Simulation summary

| Crystal | Space group | System | Functional | Remark | Result |
|---|---|---|---|---|---|
| bismuth zinc titanate | Cm | - | r²SCAN+rVV10 | - | volume per atom 14 Å^3/atom |
| LaPdSb$_2$ | P4/nmm | (102)-oriented surface | r²SCAN | - | surface energy σ 0.7 J m-2 |
| D0a Cu$_3$Al | - | (121)-oriented surface | r²SCAN | - | surface energy σ 1.6 J m-2 |
| ilmenite-type ZnSnO3 | R-3 | - | r²SCAN+rVV10 | - | volume per atom 11 Å^3/atom |
| B$_{16}$SbAs$_8$P$_7$ | I$\bar{4}$ | - | r²SCANh | - | total magnetic moment per atom 0.0 μB per atom |
| Zn$_4$Ni$_5$Te$_3$O$_{18}$ | P3 | - | r²SCAN+U | - | volume per atom 11 Å^3/atom |
| Ni5GeO4(BO3)2 | Pnma | neutral O vacancy, O-rich | r²SCAN+U | - | formation energy E$_f$ 5.0 eV |
| MgHg$_2$Te$_3$ | Cc | F$_{i}$ defect | the study of a defect (r²SCAN+rVV10, against HSE06's band edges) | - | energy of formation of the defect with the Fermi energy at the gap centre, in the growth limit that favours it 1.22 eV; interstitial formation energy at mid-gap (elemental reference) -3.60 eV |
| Hf$_4$SiC$_2$ | Cmcm | - | r²SCAN | - | particle elongation (Gibbs–Wulff construction) 1.1; degree of flatness of the equilibrium particle shape 1.029; Wulff area fraction of the main facet family 53 %; weighted surface energy of the Wulff shape 2.08 J m-2; 5 nm particle formation energy -0.625 eV per atom; particle sphericity from the Wulff construction 0.89 |
| β-bismuth iron oxide | Pnma | (100)-oriented surface | band alignment (HSE06, as a correction to r²SCAN+U+rVV10) | about 0.4 eV more on a face of like energy | HSE06 CBO vs. CdTe at the lowest-energy facet 0.71 eV |
| Ag$_4$HgGe$_2$S$_7$ | Cc | (11$\bar{1}$)-oriented surface | r²SCAN | - | surface energy σ 0.3 J m-2 |
| Ce3SiI3 | I4132 | - | r²SCAN | - | theoretical band gap 0.0 eV |
| MnWO4 | P2/c | start: HSE06 | DFT (HSE06) | - | HSE06 starting-point band gap for G0W0 3.34 eV |
| nickel(II) tellurite | Pnma | double counting: following, kelvin: 600 | r²SCAN+DMFT at 600 K | - | percentage of magnetic-ion-derived states at the poorer edge of the DMFT gap E$_g$, reported as 0 if E$_g$ is zero or set by a wide band 30 % |
| MoTeSe | P$\bar{3}$m1 | - | rev-vdW-DF2 | - | total magnetic moment per atom 0.0 μB per atom |
| ZnGaON | Pmc2$_1$ | - | HSE | - | total magnetic moment per atom 0.0 μB per atom |
| LiLaSb | P63/mmc | - | r²SCAN+rVV10 | - | total magnetic moment per atom 0.2 μB per atom |
| barium tellurate | P2$_1$/c | - | r²SCAN | - | total magnetic moment per atom 0.0 μB per atom |
| Pr2Rh3Ge | R-3m | (20-25) surface | r²SCAN | - | surface energy σ 1.3 J m-2 |
| hexagonal Sb2Te | P-3m1 | (01-13) surface | r²SCAN+rVV10 | - | vacuum work function 4.4 eV |
| Ce$_6$YO$_{12}$ | R$\bar{3}$ | - | HSE | - | theoretical smallest valence-to-conduction band separation at the same k-point 0.18 eV |
| ilmenite-type magnesium metagermanate | R$\bar{3}$ | - | r²SCAN | - | ε$_{STH}$ − ε$_{VBM}$ 2.16 eV; self-trapping energy E$_{ST}$ of a hole 0.81 eV |
| In$_3$BiTe | P3m1 | - | r²SCAN+rVV10 | - | ρ 6.45 g/cm^3; energy relative to the most stable decomposition products 78 meV atom⁻¹; E$_{coh}$ per atom 2.71 eV per atom; density of states at the Fermi level 0.15 per eV per atom |
| monoclinic vanadium(IV) telluride | - | - | r²SCAN+rVV10 | the magnetic order is undecided | largest site-resolved magnetic moment 1.78 μB; saturation magnetic polarisation J$_s$ 0.22 T; abs(P(E$_F$)) 50 %; energetic preference for ferromagnetism over the lowest-lying alternative ordering 3 meV per magnetic atom |